chalcopyrite GaSb0.5As0.5 by r²SCAN+rVV10 → lattice thermal conductivity κa at room temperature from r2SCAN BTE calculations 22.67 W/mK, component of the lattice thermal conductivity tensor along b at room temperature (DFT-r2SCAN, BTE) 22.67 W/mK, lattice thermal conductivity κL in the c direction at room temperature from the phonon BTE with the r2SCAN functional 19.90 W/mK, phonon mean-free-path at a normalised accumulated thermal conductivity of 0.5 at room temperature (Peierls–Boltzmann equation, r²SCAN) 184.2 nm, r2SCAN-BTE orientationally averaged lattice thermal conductivity at room temperature in the isotopically pure limit 22.12 W/mK, four-phonon contribution to the total scattering rate of heat-carrying phonons at room temperature (BTE, r2SCAN) 10.0 %
Sr2Si [Pnma] by AMSET (on r²SCAN's bands) → photodiode electron mobility μn 147.0 cm² V⁻¹ s⁻¹, hole mobility in the photodiode 31.9 cm² V⁻¹ s⁻¹